## interstitial O in amorphous Ga-Zn oxide (Ga:Zn = 1:2), at a site where it rests at charge 0 as a peroxide ion, with O bonded to Ga at 1.94 Å, Ga at 1.94 Å, and O bonded to Zn at 2.05 Å, Zn at 2.06 Å
DD-PBE0 results
remark: a learned potential made the glass; not checked against measurements, and a related check on crystals missed; a single hole may be bound too weakly; one site in one model; a lower form exists; includes a lasting rearrangement of the glass
(-1/-2) double acceptor level below the conduction band: 2.37 eV
(-1/-2) double acceptor level above the valence band: 1.64 eV

## anatase (TiO₂), Cr atom occupying a Ti lattice site, charge +1, spin 1/2, about Cs symmetry, nucleus: O with 1 Cr at 1.90 Å and 2 Ti at 1.96 to 1.98 Å, 1.9 Å from the atom with the most spin, mean of 2 alike
r²SCAN on HSE06 geometries results
¹⁷O CQ: -3.14 MHz
Voronoi spin population of the atom: 0.019 electrons

## unsupported (010) nanosheet comprising 6 cationic layers of orthorhombic Pca21-HfO₂, c as the polar axis, uptake of 2 NH₃ per surface in a 26 Å² cell
HSE06 on r²SCAN+rVV10 geometries results
remark: not checked against measurements; the bare film is only metastable
average adsorption energy E_ads per NH₃ molecule, referenced to the clean slab (negative if favourable): -1.082 eV

## surface Si vacancy on Si-terminated LaSi₂(001) (ThSi₂ structure), most stable bulk-truncated termination
DFT-PBEsol results
remark: the same calculation in r2SCAN missed its lab check on pure metals' adatoms; its lowest form is 2 × Si vacancy plus Si adatom; this ideal face wouldn't be stable in equilibrium
migration barrier Em along the slower of two orthogonal in-plane axes: 1.38 eV
migration barrier counted from the lowest metastable state on its path (along the slower of two perpendicular surface axes): 1.08 eV
migration energy along the faster of two perpendicular surface directions: 1.34 eV
migration barrier counted from the lowest metastable state on its path (along the faster of two perpendicular surface axes): 1.04 eV

## Cl-modified Si(100) (10.2 Cl nm⁻² added to the bare p(2×2) buckled-dimer reconstruction), one impact of a neutral 35 eV Ar atom, incident along the surface normal, aim point 0.1 Å from the topmost Si, trajectory 1.85 Å from Cl (1.0 Å above the top) and 0.10 Å from a top Si, T = 0 K, depth measured down from the topmost host atom (negative above)
r²SCAN molecular dynamics results
remark: one trajectory, not a mean
slab kinetic energy at 1 fs: 0.00 eV
slab kinetic energy at 6 fs: 0.00 eV
slab kinetic energy at 11 fs: 0.01 eV
slab kinetic energy at 16.2 fs: 0.14 eV
slab kinetic energy at 22 fs: 1.72 eV
slab kinetic energy at 26.4 fs: 8.98 eV

## reaction tmeda* → CH3N(CH3)CH2CH2* + N(CH3)2* on Al-terminated Ni2Al3(10-11), tmeda: tetramethylethylenediamine
r²SCAN+rVV10//rev-vdW-DF2 results
remark: not checked against measurements
reaction energy for separately adsorbed reactants and products: -2.07 eV

## sphalerite-type Zn₀.₆₇Mg₀.₃₃O with Se on 2.08% of the anion positions, zero pressure, one Zn₃₂Mg₁₆O₄₇Se SQS
HSE06 on r²SCAN+rVV10 geometries results
remark: not checked against measurements
ΔE relative to wurtzite: 31.5 meV per formula unit

## reactant complex of the gas-phase protolysis WHCp2I + HI → WCp2I2 + H2, S = 0
PBE0-D3(BJ)//ωB97X-D3(BJ) results
remark: not checked against measurements
enthalpy relative to the separated reactants at 298 K: -27.3 kJ mol⁻¹